Computed values

| crystal | case | method | Bader charge of O (ground state) [e] |
|---|---|---|---|
| ZB GaAs | O interstitial, charge 0, atom: O with 1 As at 1.76 Å and 1 Ga at 1.83 Å, part of the defect | r2SCAN | -1.17 |